TiN(111) with a complete NH monolayer at the would-be N positions, N atom (in C7H13N2Ti; bonded to 2 C and Ti; accepting an H bond from N) of the adsorbed product of the step N-Ti(C5H5)(NMe2)2* + NH3 → N-Ti(C5H5)(NH2)(NMe2)* + HNMe2 (earlier: TiCp(NMe2)3 binds at N-H and loses NMe2 as HNMe2), coverage 1.08 per nm² by r2SCAN ΔSCF on r2SCAN+rVV10 geometries (remark: its lab check passed, but had no case like this; an idealized termination; the product may have lower forms) → initial-state term of ΔE_B(N 1s) relative to the substrate line 0.01 eV